Calculated properties

With r2SCAN+U, we obtain for Rb2Ni(SO4)2·6H2O Tutton salt an E_above_hull of 0.0 meV atom⁻¹ and a volumetric mass density of 2.62 g cm⁻³. With r²SCAN, we obtain for Co3TmP2 (Pmmn) a total magnetization excluding 4f moments of 1.08 μB per formula unit, a μ₀M (excl. 4f moments) of 0.17 T and a percentage spin polarisation at EF without 4f moments of 10. With r²SCAN, we obtain for InRuLa4 (F-43m) an interstitial electron count per f.u. of 0.05. Calculations on Au2Ag2Ca (I4/mmm) with r²SCAN yield a bulk modulus K of 80 GPa.